Calculated properties

crystal  symmetry  functional  result
SnTe2  P3m1  r2SCAN  plasmonic figure of merit −ε′/ε″ at 250 nm 0.72; optical reflectance for 250 nm light 48 %; visible light transmittance of a film 10 nm thick 14 %; reflectance difference between polarizations at 250 nm 9 points
GaMgY  P-62m  r2SCAN  plasmonic figure of merit −ε′/ε″ at 250 nm 0.37; optical reflectance for 250 nm light 48 %; visible light transmittance of a film 10 nm thick 18 %